ordered In0.8Al0.2P0.8Sb0.2 [Imm2] by PET-OMAD-S (machine-learned potential) (remark: without LO-TO splitting) → highest zone-center phonon frequency 389 cm⁻¹
ordered In0.8Ga0.2As0.8Sb0.2 [I-4m2], -0.75% biaxial strain in the (001) plane by PBE0 → calculated smallest direct gap 0.769 eV
Co4Rh [I4/m] by HSE03 → net magnetic moment 1.77 μB per atom
Ga4CO4 [I-4] by HISS → elastic constant C33 183.3 GPa, elastic constant C44 97.50 GPa, Poisson's ratio (Hill average) 0.290, longitudinal speed of sound in a polycrystal 6.399 km/s, transverse speed of sound in a polycrystal 3.479 km/s, elastic Debye temperature 494.5 K
ordered Ge0.5Si0.5C [R3m], -1% uniaxial strain along [0001] by GGA-PBEsol → volume 11.5 Å³ per atom
Mg2Sn3PbAs4 [Pm] by GGA-PBEsol → formation energy -0.23 eV per atom
PdCoP [P4/nmm] by GGA-PBEsol → density of states within about 0.2 eV of the Fermi level 0.249 states/eV per atom
NbVS3Te [P3m1] by rVV10 → density 4.858 g/cm³, mean distance to the nearest neighbour 2.500 Å, lattice constant a 3.404 Å, lattice constant c 12.53 Å, mean distance from the Nb site to its 6 nearest neighbours 2.511 Å
Sn3Pb3S4Se2 [P3m1], +1% uniaxial strain along [0001] by DFT-LDA → energy relative to the unstrained cell 0.401 meV/atom, uniaxial stress, positive in tension 0.501 GPa
AlRu2P [P4/mmm] by GGA-PBEsol → bulk modulus 249 GPa
AlGaAu2Ca [I-4m2] by GGA-PBEsol → calculated band gap 0.00 eV
NiZrGe2 [P4/nmm] by MACE-MPA-0 (machine-learned potential) → lowest optical phonon at the zone centre (negative if imaginary) 93.77 cm⁻¹
cubic antiperovskite AgMn3N by HSE06 hybrid DFT (remark: not the ground state) → net magnetic moment 2.25 μB per atom
Sn3Ge3Se3STe2 [Cm] by GGA-PBEsol → volume 25.3 Å³ per atom
GaAl5InP4Sb3 [Cm] by r2SCAN meta-GGA → formation energy -0.42 eV per atom
Na2CsSbO4 [I-42m] by GGA-PBEsol → lowest optical phonon at the zone centre (negative if imaginary) 88.56 cm⁻¹, mean electronic relative permittivity 3.022, long-wavelength refractive index (mean over directions) 1.738, birefringence (extraordinary less ordinary index) 0.013
GaScRb2Br6 [R-3] by HSE06 hybrid DFT (remark: doubtful) → hole mass (harmonic mean over directions) 0.904 m_e
TiSi5C6 [P3m1] by GFN1-xTB (tight binding) → mean electron effective mass 1.44 electron masses
TiBaP2O8 [P-3m1] by r2SCAN meta-GGA → static dielectric constant 14.7
WMo3S8 [P-6m2], +3.38% shear strain between [1-100] and [0001] by HSE06+D3(BJ) → lowest optical phonon at the zone centre (negative if imaginary) 18.47 cm⁻¹
ordered Hf0.8Ti0.2S1.2Se0.8 [P3m1], +1% uniaxial strain along [1-100] by PET-OMat-S+D3(BJ) (machine-learned potential) → lowest optical phonon at the zone centre (negative if imaginary) 15.72 cm⁻¹
In3Al3P2As4 [P3m1] by HSE06 hybrid DFT → mean electron effective mass 0.10 electron masses
ordered Mo0.5W0.5GeSi [Cmmm] by WC → density of states within about 0.2 eV of the Fermi level 0.155 states/eV per atom
Lu2MnNi3Ge4 [C222] by r2SCAN meta-GGA (remark: doubtful: a missing or small moment may come from starting with too little spin, or none) → formation energy -0.55 eV per atom
AlLa2Si [Pmc21] by r2SCAN+SOC → volume 27.6 Å³ per atom
ZnRh2Ba [C2/m] by PET-OMat-S (machine-learned potential) → volume 24.4 Å³ per atom
ordered RbNaSe0.5Te0.5 [P4mm] by PET-OMat-S (machine-learned potential) → elastic constant C44 8.92 GPa, Poisson's ratio (Hill average) 0.265, longitudinal speed of sound in a polycrystal 2.964 km/s, transverse speed of sound in a polycrystal 1.677 km/s, elastic Debye temperature 169.3 K
AlCu2Ti [P63/mmc] by SevenNet-0 (machine-learned potential) → shear modulus (Hill average) 29.13 GPa, Young's modulus (Hill average) 80.98 GPa, elastic constant C11 176.1 GPa, elastic constant C12 118.2 GPa, elastic constant C13 88.93 GPa, elastic constant C33 164.2 GPa
GaNiFeMn [F-43m] by r2SCAN meta-GGA → density of states within about 0.2 eV of the Fermi level 0.568 states/eV per atom, mean Fermi velocity 2.103 10⁵ m/s, spin polarisation near the Fermi level 64.75 %, largest spin moment on one atom 3.185 μB
AlTa2W [P42/mmc] by PET-OMAD-S (machine-learned potential) (remark: doubtful: the cell is unstable against strain in DFT) → shear modulus (Hill average) 86.28 GPa, Young's modulus (Hill average) 225.3 GPa, elastic constant C11 349.8 GPa, elastic constant C12 108.8 GPa, elastic constant C13 112.0 GPa, elastic constant C33 375.5 GPa
Ti3WC4 [P-6m2] by HSE06 hybrid DFT → calculated band gap 0.00 eV
AlAu8 [I4/mmm] by GGA-PBEsol (remark: without LO-TO splitting) → highest zone-center phonon frequency 183 cm⁻¹